DFT (r2SCAN) gives a two-dimensional (2D) nanosheet of WMo3SSe7 a direction-averaged hole mass m_h (harmonic mean) of 0.544 mₑ.

DFT (PBE) predicts that Cd2ZnTe3 in No. 36 (biaxially strained by +1% in the (010) plane) has a direction-averaged hole mass m_h (harmonic mean) of 0.171 mₑ, an energy difference ΔE with respect to the unstrained lattice of 1.481 meV atom⁻¹ and an average in-plane stress (tensile positive) of 0.598 GPa.

DFT (PBE) gives Li3SrAlTe4 in No. 215 a direction-averaged hole mass m_h (harmonic mean) of 0.829 mₑ, a G_Hill of 9.51 GPa, a Young's modulus E in the Hill approximation of 25.82 GPa, a second-order elastic constant C11 of 46.08 GPa and a second-order elastic constant C12 of 22.31 GPa.

DFT (PBEsol) predicts that In2Al3As4Sb in No. 160 has a direction-averaged hole mass m_h (harmonic mean) of 0.126 mₑ.

DFT (PBE) gives cubic double perovskite Ba2BiSbO6 (biaxially strained by +1.2% in the (001) plane) a direction-averaged hole mass m_h (harmonic mean) of 0.671 mₑ, an energy difference ΔE with respect to the unstrained lattice of 3.342 meV atom⁻¹ and an average in-plane stress (tensile positive) of 2.928 GPa.

GLLB-SC predicts that GaB2N2P in No. 156 has a direction-averaged hole mass m_h (harmonic mean) of 0.388 mₑ.

DFT (PBEsol) gives SrCa3Zn2N4 in Amm2 (+0.75% biaxial strain in the (001) plane) a direction-averaged hole mass m_h (harmonic mean) of 0.761 mₑ, an energy difference ΔE with respect to the unstrained lattice of 0.816 meV atom⁻¹ and an average in-plane stress (tensile positive) of 1.164 GPa.

revPBE+D3 gives GeSi2N4 in No. 6 (at 10 gigapascals) a direction-averaged hole mass m_h (harmonic mean) of 1.111 mₑ.

DFT (r2SCAN) predicts that CsKGe2Br6 in Pm (-3% uniaxial strain along [100]) (remark: doubtful) has a direction-averaged hole mass m_h (harmonic mean) of 1.980 mₑ.

rSCAN predicts that Pb2SnS4 in No. 40 (remark: doubtful) has a direction-averaged hole mass m_h (harmonic mean) of 0.969 mₑ.

DFT (PBEsol) predicts that CdSnSiGeO7 in No. 1 (-2.4% strain applied along the [010] axis) (remark: doubtful) has a direction-averaged hole mass m_h (harmonic mean) of 2.097 mₑ.

PBE+D3 predicts that GeSiC2 in P-4m2 has a direction-averaged hole mass m_h (harmonic mean) of 0.421 mₑ.

DFT (LDA) gives Rb2LiLuCl6 in R-3m a direction-averaged hole mass m_h (harmonic mean) of 1.386 mₑ.

DFT (LDA) gives Ga4P2AsSb in No. 25 (remark: doubtful) a direction-averaged hole mass m_h (harmonic mean) of 0.104 mₑ.

PW91 predicts that PbCdF4 in No. 123 (-1.5% strain applied along the [110] axis) has a direction-averaged hole mass m_h (harmonic mean) of 2.369 mₑ.

DFT (PBEsol) gives Pb2ZrTiO6 (PZT 50/50) in No. 123 a direction-averaged hole mass m_h (harmonic mean) of 0.427 mₑ.

DFT (PBEsol) gives NaLaHf2O6 in No. 123 (remark: doubtful) a direction-averaged hole mass m_h (harmonic mean) of 1.375 mₑ.

DFT (PBEsol) gives 4H-silicon carbide in No. 186 (biaxially strained by -0.8% in the (0001) plane) a direction-averaged hole mass m_h (harmonic mean) of 0.728 mₑ, an energy difference ΔE with respect to the unstrained lattice of 2.557 meV atom⁻¹ and an average in-plane stress (tensile positive) of -4.942 GPa. In experiments on unstrained SiC (4H, P63mc), the hole mass is 1 m_e (300 K).

AM05 gives ordered Ge0.75Si0.25O2 in No. 65 (biaxially strained by +1.5% in the (100) plane) a direction-averaged hole mass m_h (harmonic mean) of 1.360 mₑ.

vdW-DF2 gives ordered GeS0.25Se0.75 in No. 6 (remark: doubtful) a direction-averaged hole mass m_h (harmonic mean) of 0.785 mₑ.

DFT (r2SCAN) gives BaSrHfSnO6 in No. 47 (uniaxial ε_[010] = +1.6%, ε_⊥ = 0) (remark: doubtful) a direction-averaged hole mass m_h (harmonic mean) of 1.213 mₑ.

DFT (LDA) predicts that Mg2SnSiN4 in Ama2 has a direction-averaged hole mass m_h (harmonic mean) of 1.122 mₑ and a ΔE vs. I-4 order of 71.44 meV atom⁻¹.

DFT (PBE) gives wurtzite aluminum nitride (-0.8% strain applied along the [0001] axis) a direction-averaged hole mass m_h (harmonic mean) of 0.676 mₑ, an energy difference ΔE with respect to the unstrained lattice of 0.761 meV atom⁻¹ and an axial stress under uniaxial loading (tensile positive) of -2.458 GPa.

SCAN gives BaPbZr2O6 in No. 38 (at 6 gigapascals) a direction-averaged hole mass m_h (harmonic mean) of 1.619 mₑ.

DFT (PBEsol) predicts that AuBS2 in No. 122 (constrained to the AgBS2 lattice) has a direction-averaged hole mass m_h (harmonic mean) of 0.693 mₑ.

DFT (PBE) predicts that Zr2N2ClBr in Pmm2 (remark: doubtful) has a direction-averaged hole mass m_h (harmonic mean) of 0.688 mₑ.

AM05 gives Na2TaNbO6 in No. 146 (biaxially strained by -1.5% in the (0001) plane) (remark: doubtful) a direction-averaged hole mass m_h (harmonic mean) of 2.496 mₑ.

RPBE predicts that ordered Ge1.5Si1.5N4 in No. 166 (+1.5% biaxial strain parallel to (0001), zero out-of-plane strain) has a direction-averaged hole mass m_h (harmonic mean) of 0.834 mₑ.

DFT (PBE) gives SnGe3Si2N8 in No. 6 (uniaxial ε_[100] = +1.5%, ε_⊥ = 0) a direction-averaged hole mass m_h (harmonic mean) of 1.810 mₑ, an energy difference ΔE with respect to the unstrained lattice of 1.669 meV atom⁻¹ and an axial stress under uniaxial loading (tensile positive) of 3.136 GPa.

DFT (PBEsol) gives ordered Zr0.25Ti0.75O2 in No. 21 (biaxially strained by -1.2% in the (100) plane) (remark: doubtful) a direction-averaged hole mass m_h (harmonic mean) of 2.189 mₑ.

DFT (PBEsol) gives In6WO12 in No. 148 (biaxially strained by +1.5% in the (0001) plane) a direction-averaged hole mass m_h (harmonic mean) of 6.692 mₑ, an energy difference ΔE with respect to the unstrained lattice of 4.006 meV atom⁻¹ and an average in-plane stress (tensile positive) of 3.559 GPa.

r²SCAN+rVV10 gives ordered In0.5Ga0.5Se in No. 186 a direction-averaged hole mass m_h (harmonic mean) of 0.207 mₑ.